formula  space group  theory  electrons per atom (filled shells, As 4s)  band centre from the Fermi level (filled shells, As 4s) [eV]  electrons per atom (filled shells, As 4p)  band centre from the Fermi level (filled shells, As 4p) [eV]
rhodium gallium arsenide Rh$_5$Ga$_2$As  Pbam, orthorhombic  r²SCAN  1.5  -12.78  3.2  -5.41